Compound; Space group; Theory; Result
marcasite-type FeSe2; Pnnm; r2SCAN; "number of electrons in occupied 3d states per Fe atom 6.9; Fe 3d-band center vs. VBM (occupied states) -1.40 eV; number of electrons in occupied 4p states per Se atom 4.3; Se 4p-band center vs. VBM (occupied states) -4.21 eV"
F8Na3Pa; Pm-3m, no. 221; r2SCAN; "closest Pa–F contact distance 2.21 angstrom; closest Na–F contact distance 2.40 angstrom"